ordered Sn₀.₂Ge₀.₄Si₀.₄ [Imm2], [100] axis strained uniaxially by +3% by PET-OMat-S (machine-learned potential) => energy relative to the unstrained structure 6.601 meV atom⁻¹, tension-positive uniaxial stress 2.813 GPa
Cd₃MgS₂Se₂ [Cmmm], [010] axis strained uniaxially by -0.5% by PBEsol => energy relative to the unstrained structure 0.224 meV atom⁻¹, tension-positive uniaxial stress -0.571 GPa
V₅Co [Cmmm], (001) plane strained biaxially by +1.5%, remaining dimensions unchanged by PET-OMat-S (machine-learned potential) => energy relative to the unstrained structure 7.132 meV atom⁻¹, average in-plane stress (tensile positive) 5.734 GPa
Pb₄Ga₄GeS₁₂ [P4̄2₁c], +3.6% isotropic strain within the (001) plane by PET-OMAD-S (machine-learned potential) => energy relative to the unstrained structure 11.24 meV atom⁻¹, average in-plane stress (tensile positive) 1.990 GPa
PuRu [Pm3̄m], uniaxial [110] strain of +2.4%, laterally clamped by PET-OMat-S (machine-learned potential) => energy relative to the unstrained structure 5.237 meV atom⁻¹, tension-positive uniaxial stress 3.530 GPa
tetragonal LaVO₄ [I4₁/amd], +2.25% isotropic strain within the (001) plane by CHGNet 0.3.0 (machine-learned potential) => energy relative to the unstrained structure 5.380 meV atom⁻¹, average in-plane stress (tensile positive) 2.439 GPa
WTi₃O₈ [Immm], -2.4% isotropic strain within the (001) plane by MACE-MPA-0 (machine-learned potential) => energy relative to the unstrained structure 19.11 meV atom⁻¹, average in-plane stress (tensile positive) -12.03 GPa
MoPd [Pmma], (100) plane strained biaxially by +4.5%, remaining dimensions unchanged by PET-OMAD-S (machine-learned potential) => energy relative to the unstrained structure 88.63 meV atom⁻¹, average in-plane stress (tensile positive) 18.97 GPa
corundum-type Mg4Ta2O9 [P-3c1], +3% biaxial strain in the (11-20) plane, other dimensions held by SevenNet-0 (machine-learned potential) => energy relative to the unstrained structure 19.92 meV atom⁻¹, average in-plane stress (tensile positive) 8.928 GPa
Sn₉Si₂C [P3m1], [11̄00] axis strained uniaxially by -0.8% by GFN1-xTB (tight binding) => energy relative to the unstrained structure -0.379 meV atom⁻¹, tension-positive uniaxial stress -0.009 GPa
CoNi2InSb [P-6m2], +1.5% uniaxial strain along [1-100], other dimensions held by MACE-MPA-0 (machine-learned potential) => energy relative to the unstrained structure 2.207 meV atom⁻¹, tension-positive uniaxial stress 2.944 GPa
In₆PAs₅ [C222], +3% isotropic strain within the (100) plane by PBEsol => energy relative to the unstrained structure 10.37 meV atom⁻¹, average in-plane stress (tensile positive) 2.082 GPa